First-principles data

When IrLaGe (I41md) is measured, the superconducting temperature is 1.64 K (tI12 (LaPtSi)). anisotropic Eliashberg theory in PBEsol predicts that IrLaGe (I41md, No. 109) has a superconducting temperature by anisotropic Eliashberg theory of 2.7 K.
anisotropic Eliashberg theory in PBEsol gives PbAu3AcRa (P3m1, No. 156) a superconducting temperature by anisotropic Eliashberg theory of 0.2 K.
anisotropic Eliashberg theory in PBEsol gives zirconium sulfocarbide MAX phase a superconducting temperature by anisotropic Eliashberg theory of 0.0 K.
anisotropic Eliashberg theory in PBEsol predicts that LaIrIn5 (P4/mmm) has a superconducting temperature by anisotropic Eliashberg theory of 0.0 K.
anisotropic Eliashberg theory in PBEsol predicts that CdNi3N (Pm-3m, No. 221) has a superconducting temperature by anisotropic Eliashberg theory of 9.2 K.
anisotropic Eliashberg theory in PBEsol predicts that Be2Ti2Ge (Cmmm, No. 65) has a superconducting temperature by anisotropic Eliashberg theory of 0.0 K.
anisotropic Eliashberg theory in PBEsol gives La2PI (R-3m, No. 166) a superconducting temperature by anisotropic Eliashberg theory of 0.0 K.
anisotropic Eliashberg theory in PBEsol predicts that ReWLu (Imma, No. 74) has a superconducting temperature by anisotropic Eliashberg theory of 0.0 K.